Simulation summary

the reaction CCCCHO* + O* → CCCCO* + OH* on the Mo(110) surface was studied in r2SCAN+rVV10//rev-vdW-DF2 (remark: the same calculation in rev-vdW-DF2 missed its lab check), where its E_act vs. separately adsorbed reactants equals 2.08 eV.

the reaction SiCH3* + H* → CH4* + Si* on Ru/Si-terminated CsCl-type RuSi(110) was studied in r2SCAN+rVV10//rev-vdW-DF2 (remark: the same calculation in rev-vdW-DF2 missed its lab check), where its E_act vs. separately adsorbed reactants equals 2.65 eV.

Within RPBE//rev-vdW-DF2, the reaction CH2CCH* + O* → CH2CC* + OH* on the Ir(211) surface is found to have an E_act vs. separately adsorbed reactants of 1.84 eV.

Within optB88-vdW//rev-vdW-DF2, the reaction Si3H8* + Cl* → SiH3SiH2SiH2* + HCl* on Mo/Si-terminated tetragonal MoSi2(110) (remark: the same calculation in rev-vdW-DF2 missed its lab check; an adsorbate has partly split) is found to have an E_act vs. separately adsorbed reactants of 1.15 eV.